Simulation summary

* BiO₂Tl in P4/nmm: r2SCAN+rVV10 net magnetic moment 0.00 μB/atom
* ThIn in Pbcm: r2SCAN net magnetic moment 0.00 μB/atom
* BeCuInS₃ in P6₁: r2SCAN net magnetic moment 0.00 μB/atom
* At₁₇Ca₄Gd₃ in C2/m: r2SCAN (remark: the magnetic order is undecided) net magnetic moment 0.29 μB/atom
* RuSb₂Zr₅ in I4/mcm: r2SCAN net magnetic moment 0.00 μB/atom
* EuZn in Pm-3m: PBE net magnetic moment 0.00 μB/atom
* K₂Se in Pnma: r2SCAN+rVV10 net magnetic moment 0.00 μB/atom
* Mo₂NbSb₄Ti₂ in C2/m: r2SCAN net magnetic moment 0.00 μB/atom
* Lu₁₃Pd₆ in Im3̄: r2SCAN net magnetic moment 0.16 μB/atom
* Ba2SeI2 in R-3m: r2SCAN+rVV10 net magnetic moment 0.00 μB/atom
* Ba₄Co₃O₉ in Imm2: r2SCAN+U net magnetic moment 0.00 μB/atom
* double perovskite CoO₆Sr₂Te: r2SCAN+U net magnetic moment 0.00 μB/atom
* Mn4Al11 in P-1: PBE net magnetic moment 0.00 μB/atom
* Hf3CoN in Cmcm: r2SCAN+rVV10 net magnetic moment 0.14 μB/atom
* B₂Lu₃Re₇ in R3̄m: r2SCAN net magnetic moment 0.00 μB/atom
* ErPt₂ in Fd3̄m: PBE (remark: 4f moments left out) net magnetic moment 0.00 μB/atom; vs lab value: saturation moment per atom 2.49 μB
* KLi₃S₄Ti in P4̄3m: r2SCANh net magnetic moment 0.00 μB/atom
* BrNZn₂ in Pna2₁: r2SCAN net magnetic moment 0.00 μB/atom
* KLiPtSe₃ in C2/m: PBE net magnetic moment 0.00 μB/atom
* MnCrF7 in Imma: r2SCAN+U (remark: the magnetic order is undecided) net magnetic moment 0.33 μB/atom
* LiCoPdF6 in Cmmm: r2SCAN (remark: the magnetic order is undecided) net magnetic moment 0.22 μB/atom
* MnGa2N3 in Imm2: r2SCAN net magnetic moment 0.67 μB/atom
* Be₂IrOsU in P4/nmm: r2SCAN net magnetic moment 0.33 μB/atom
* Br₇CuLiNb in P1: r2SCAN+rVV10 net magnetic moment 0.00 μB/atom